Q: What does HSE give for K3NaMo2O8 [C2/c, #15]?
A: The calculated band gap is 5.9 eV.

Q: What does DD-RSH-CAM with spin-orbit coupling give for CaY2Se2S2 [Pnma]?
A: The calculated band gap is 2.5 eV.

Q: What does r²SCAN give for CdSiN2 [I-42d]?
A: The calculated band gap is 2.2 eV.

Q: What does HSE give for CsNa2Be6(BO3)5 [C2, #5]?
A: The calculated band gap is 6.2 eV.

Task: estimate the r²SCAN result for K4U5O15(TeO3)2 [P-1, #2].
Answer: calculated band gap 2.1 eV

Task: estimate the HSE result for MgZnS2 [P-4m2].
Answer: calculated band gap 3.8 eV

Measurements on FeNb2O6 (Pbcn) find an optical gap of 2.08 eV (columbite, Fe2+ to Nb5+ charge-transfer transition).
Q: What does r²SCAN give for FeNb2O6 [Pbcn]?
A: The calculated band gap is 0.3 eV.

Q: What does HSE give for Rb2TeO4 [P2_1/c, #14]?
A: The calculated band gap is 4.0 eV.